compound & symmetry & system & observed & functional & remark & static relative permittivity \\
\hline
Ga$_{3}$AlP$_{2}$As$_{2}$ & P3m1 & +2.4% axial strain along [1$\bar{1}$00] at fixed cross-section & - & DFT (PBEsol) & doubtful & 13.3 \\
vacancy-ordered double perovskite rubidium hexachlorostannate & - & - & - & DFT (LDA) & - & 6.6 \\
PbTi$_{2}$SnO$_{6}$ & Amm2 & +3.6% isotropic strain within the (001) plane & - & DFT (PBEsol) & doubtful & 134.9 \\
ScIn$_{2}$AuO$_{6}$ & P$\bar{1}$ & - & - & DFT (PBEsol) & - & 19.8 \\
BaSr$_{5}$Se$_{3}$Te$_{3}$ & Cm & - & - & DFT (PBEsol) & - & 12.1 \\
cubic CaHfF$_{6}$ & - & - & - & DFT (PBEsol) & - & 5.5 \\
Ca$_{2}$LaTaO$_{6}$ & R$\bar{3}$ & - & Ca2LaTaO6 (P21/c): static permittivity = 23 (ceramic, at microwave frequency) & DFT (r2SCAN) & - & 28.8 \\
Mg2SnPbS2Se2 & Cm & - & - & DFT (PBEsol) & doubtful & 49.5 \\
Cs$_{3}$RbN$_{6}$I$_{2}$ & P4 & - & - & DFT (r2SCAN) & - & 6.2 \\
Mg2Bi2S4BrCl & Cm & - & - & r2SCAN+D4 & - & 20.5 \\
Mg$_{2}$TaN$_{3}$ & C2/m & - & - & DFT (PBEsol) & - & 53.6 \\
BeCd$_{2}$ZnTe$_{4}$ & I$\bar{4}$ & - & - & DFT (PBEsol) & - & 11.3 \\
germanium carbide & P4$_{2}$/mnm & - & - & SOGGA11 & - & 11.7 \\
ZrPd$_{2}$O$_{6}$ & P$\bar{3}$1m & -1% axial strain in the [1$\bar{1}$00] direction & - & DFT (r2SCAN) & - & 22.8 \\
CaHgO$_{2}$ & P6$_{3}$/mmc & - & - & r2SCAN+D3(BJ)-ATM & - & 7.2 \\
Mg$_{4}$HfGeO$_{8}$ & F$\bar{4}$3m & - & - & DFT (PBEsol) & - & 9.3 \\